one-shot HSE06 on r2SCAN+rVV10 orbitals and geometries run on a free-standing (001) film of 4 cation layers cut from tetragonal (P42/nmc) HfO2, indexed on a 3.6 × 3.6 × 5.2 Å cell, bare (remark: not checked against measurements; it may have no barrier to the lower form; only metastable; the k-mesh can miss a band edge) finished: ionisation energy (mean of both faces) = 8.46 eV, E_ea averaged over the two sides = 2.96 eV, calculated band gap (counting any surface states) = 5.5 eV
r2SCAN+rVV10 run on vacuum-separated ZrO2 (001) slab containing 8 cation planes and constructed from the tetragonal structure (space group P42/nmc), 3.6 × 3.6 × 5.2 Å cell setting, bare surfaces, lateral lattice parameters relaxed, areas from the unrelaxed slab (remark: not checked against measurements; the film left that phase as it relaxed, and what it became depends on the search; the k-mesh can miss a band edge) finished: ionisation energy (mean of both faces) = 8.26 eV, E_ea averaged over the two sides = 3.88 eV, calculated band gap (counting any surface states) = 4.4 eV
HSE06 on r2SCAN+rVV10 geometries run on free-standing (001) slab of nonpolar orthorhombic (Pbcn) Hf0.5Zr0.5O2 with 5 cation layers, indices based on a 5.0 × 5.7 × 5.2 Å unit cell, layered Hf/Zr ordering, bare surfaces (remark: this method missed its lab check; the k-mesh can miss a band edge) finished: ionisation energy from the bulk band edge (mean of both faces) = 8.23 eV